DFT-PBE gives K2PdBr4 (space group P4/mmm) a D_calc of 3.32 g/cc, a formation energy with respect to competing phases of -32 meV/atom and a cohesive energy of 2.76 eV per atom. As measured, K2PdBr4 (P4/mmm) has a density of 3.559 g/cm³.
DFT (r2SCAN) predicts that BaF6Re (space group R-3m) has an atomic volume of 15 A^3/atom.
DFT (r2SCAN) predicts that AlBiF6 (space group R-3) has a net spin moment of 0.0 μB/atom.
r2SCAN+rVV10 predicts that CuInSe4Zn2 (space group I-42m) has a formation energy per atom of -0.7 eV per atom.
DFT (r2SCAN) predicts that FeNi4 (space group P6_3/mmc) has a D_calc of 8.97 g/cc, a formation energy with respect to competing phases of 98 meV/atom, a cohesive energy of 4.66 eV per atom and a total DOS at the Fermi energy of 1.06 per eV per atom. When Fe0.2Ni0.8 (alloy, fcc, Fm-3m) is measured, the density is 8.65 g/cm³ (298 K).
r2SCAN+rVV10 gives Ge2MgO6Pb (space group C2/c) a D_calc of 6.22 g/cc, a formation energy with respect to competing phases of -1 meV/atom and a cohesive energy of 5.06 eV per atom.
PBE+U gives Mn2F5 (space group C2/c) an atomic volume of 19 A^3/atom.
a learned potential, on a structure that the potential relaxed and DFT didn't gives F3KOV (space group P4/nmm) a volume of the MLFF-optimized structure without DFT optimization of 13.62 A^3/atom, a MLFF formation energy E_form of the MLFF-optimised structure without DFT re-optimisation of -2.939 eV per atom and a MLP-predicted formation energy with respect to competing phases for a structure relaxed by the MLP only, without DFT of 73 meV/atom.
hybrid DFT (HSE06) gives Cs2S4W (space group Pmn2_1) a calculated electronic band gap of 3.1 eV.
DFT (r2SCAN) predicts that CoH3Zr (space group Cmcm) has a site magnetic moment (max.) of 1.17 μ_B, a magnetization of 0.00 T, a magnitude of the spin polarisation P at the Fermi energy of 0.0 % and an energy of the lowest non-ferromagnetic order relative to the ferromagnetic state of -58 meV per magnetic atom.
DFT (r2SCAN) gives CoNiO2 (space group R-3m) a D_calc of 6.73 g/cc, a formation energy with respect to competing phases of 63 meV/atom and a cohesive energy of 4.89 eV per atom.
DFT-PBE predicts that CdGd2S4 (space group I-42d) has a formation energy per atom of -1.6 eV per atom.
r2SCAN+rVV10 predicts that AuCs3Se (space group R3c) has a formation energy per atom of -0.8 eV per atom.
DFT (r2SCAN) gives B2SiV2 (space group Cmmm) an atomic volume of 10 A^3/atom.
DFT (r2SCAN) predicts that FeGe3Mg5 (space group C2/m) has an atomic volume of 21 A^3/atom.
DFT (r2SCAN) gives N2NaV (space group P4/nmm) a formation energy per atom of -0.9 eV per atom.